Simulation summary

Within HSE06 hybrid DFT, the (010) facet of Cs2BeO2 (space group No. 12) (8.8 Å thick) is found to have a mean distance to the nearest neighbour of 2.021 Å, a distance between the film's outermost nuclei of 6.417 Å and a shortest distance between two atoms of 1.509 Å.